{"compound": "Ba3Pd3Zn", "space_group": "C2/m", "method": "r2SCAN", "average Bader volume of Ba [Å^3]": 29.0, "average Bader volume of Pd [Å^3]": 30.6, "average Bader volume of Zn [Å^3]": 18.6}
{"compound": "ZrTe2Br5", "space_group": "C2/m", "method": "r2SCAN+rVV10", "average Bader volume of Zr [Å^3]": 12.8, "average Bader volume of Te [Å^3]": 35.0, "average Bader volume of Br [Å^3]": 36.5}
{"compound": "CrNi15Cu4", "space_group": "P4/mmm", "method": "r2SCAN", "average Bader volume of Cr [Å^3]": 9.6, "average Bader volume of Ni [Å^3]": 10.9, "average Bader volume of Cu [Å^3]": 10.5}
{"compound": "Lu2WO6", "space_group": "P2/c", "method": "r2SCAN", "average Bader volume of Lu [Å^3]": 11.5, "average Bader volume of W [Å^3]": 8.9, "average Bader volume of O [Å^3]": 12.6}